Calculated properties

## amorphous HfO2 with 6.7 OH per nm², reaction O-H* + Hf(NMe2)4 → O-Hf(NMe2)3* + HNMe2 (Hf(NMe2)4 = tetrakis(dimethylamido)hafnium) at a full inhibitor layer of 1,2,4-triazole (bound by triazole + OH* → C2H2N3* + H2O; 4.2 per nm²), 1.19 nm² cell, gas at 10 Pa
transition-state theory on HSE06-D3(BJ)//r2SCAN+rVV10 results
remark: not checked against measurements; one patch of a glass that a learned potential made; with estimated vibrations
log10 of the rate constant of the reaction from the adsorbed state in s⁻¹ (250 °C): -1.2

## non-crystalline Al2O3 with 7.2 surface OH groups per square nanometer, reaction O-[C3H9Si]* + MoOF4 → O-MoOF3* + [C3H9Si]F at a full inhibitor layer of (dimethylamino)trimethylsilane (bound by SiMe3(NMe2) + H* → SiC3H9* + C2H7N; 2.7 per nm²), 1.11 nm² supercell, gas pressure 10 Pa
transition-state theory on HSE06-D3(BJ)//r2SCAN+rVV10 results
remark: not checked against measurements; an unconfirmed saddle; one patch of a glass that a learned potential made; the slab has a lower form; with estimated vibrations
log10 of the rate constant of the reaction from the adsorbed state in s⁻¹ (400 °C): 3.3

## amorphous Si3N4 with 4.3 NH2 and 4.3 NH per 100 Å² of surface, reaction [C5H7O2]* + HfCl4 → Cl* + [C5H7O2]HfCl3 at a full inhibitor layer of acetylacetone (enol) (bound by Hacac + NH2* → C5H7O2* + NH3; 3.4 per nm²), less one molecule per cell,, 1.16 nm² supercell, gas pressure 10 Pa
transition-state theory on rev-vdW-DF2//r2SCAN+rVV10 results
remark: not checked against measurements; an unconfirmed saddle; its edge-sharing tetrahedra may be unusually reactive; one patch of a glass that a learned potential made; the slab has a lower form; with estimated vibrations
log10 of the rate constant of the reaction from the adsorbed state in s⁻¹ (250 °C): -6.4

## amorphous SiO2 with 4.1 OH per nm², reaction O-H* + Hf(NMe2)4 → O-Hf(NMe2)3* + HNMe2 (Hf(NMe2)4 = tetrakis(dimethylamido)hafnium) at a full inhibitor layer of benzotriazole (bound by benzotriazole + OH* → C6H4N3* + H2O; 2.1 per nm²), less one molecule per cell,, 1.45 nm² cell, gas at 10 Pa
transition-state theory on HSE06-D3(BJ)//r2SCAN+rVV10 results
remark: not checked against measurements; one patch of a glass that a learned potential made; the reference layer relaxed to a lower form; the slab has a lower form; with estimated vibrations
log10 of the rate constant of the reaction from the adsorbed state in s⁻¹ (250 °C): 9.9

## bare W(110), reaction HfCp2Cl2 → Hf(C5H5)2Cl* + Cl* (HfCp2Cl2 = dichlorobis(cyclopentadienyl)hafnium) at a full inhibitor layer of bis(dimethylamino)dimethylsilane (bound by SiMe2(NMe2)2 → SiC4H12N* + C2H6N*; 1.3 per nm²), 1.48 nm² cell, gas at 10 Pa
transition-state theory on rev-vdW-DF2//r2SCAN+rVV10 results
remark: not checked against measurements; its electronic state is in doubt; the inhibitors move aside, over an unknown barrier; with estimated vibrations
log10 of the rate constant of the reaction from the adsorbed state in s⁻¹ (250 °C): -0.7

## bare TiN(100) slab, reaction Ru(C6H6)(chd) → Ru(chd)* + C6H6* (Ru(C6H6)(chd) = (benzene)(1,3-cyclohexadiene)ruthenium) at a full inhibitor layer of butanethiol (bound by BuSH → C4H9S* + ½ H2; 5.6 per nm²), less one molecule per cell,, 1.78 nm² supercell, gas pressure 10 Pa
transition-state theory on rev-vdW-DF2//r2SCAN+rVV10 results
remark: not checked against measurements; from a constrained structure, not a true saddle; its electronic state is in doubt; the inhibitors move aside, over an unknown barrier; the reference layer relaxed to a lower form; with estimated vibrations
log10 of the rate constant of the reaction from the adsorbed state in s⁻¹ (250 °C): -30.2

## Cu (111), bare, reaction Ru(tmm)(CO)3 → Ru(tmm)(CO)2* + CO* (Ru(tmm)(CO)3 = tricarbonyl(trimethylenemethane)ruthenium) at a full inhibitor layer of butylphosphonic acid (bound by BuPO3H2 → PC4H10O3* + ½ H2; 5.4 per nm²), 1.48 nm² supercell, gas pressure 10 Pa
transition-state theory on optB88-vdW//r2SCAN+rVV10 results
remark: not checked against measurements; a higher saddle may lie on the way; a surface atom is drawn up, over an unknown barrier; an unconfirmed saddle; the inhibitors move aside, over an unknown barrier; with estimated vibrations
log10 of the rate constant of the reaction from the adsorbed state in s⁻¹ (250 °C): -15.2

## Ru (0001), bare, reaction Ru(tmm)(CO)3 → Ru(tmm)(CO)3* (between the inhibitors; Ru(tmm)(CO)3 = tricarbonyl(trimethylenemethane)ruthenium) at a full inhibitor layer of pivalic acid (bound by tBuCOOH → C5H9O2* + ½ H2; 3.8 per nm²), less one molecule per cell,, 1.57 nm² supercell, gas pressure 10 Pa
transition-state theory on optB88-vdW//r2SCAN+rVV10 results
remark: not checked against measurements; from a constrained structure, not a true saddle; the inhibitors move aside, over an unknown barrier; the top may be a constrained point on the way into the layer; with estimated vibrations
log10 of the rate constant of the reaction from the adsorbed state in s⁻¹ (250 °C): 5.2

## Mo (110), bare, reaction MoO2Cl2 → MoO2Cl* + Cl* at a full inhibitor layer of acetic acid (bound by AcOH → C2H3O* + O* + ½ H2; 3.9 per nm²), less one molecule per cell,, 1.54 nm² supercell, gas pressure 10 Pa
transition-state theory on rev-vdW-DF2//r2SCAN+rVV10 results
remark: not checked against measurements; with estimated vibrations
log10 of the rate constant of the reaction from the adsorbed state in s⁻¹ (400 °C): 9.6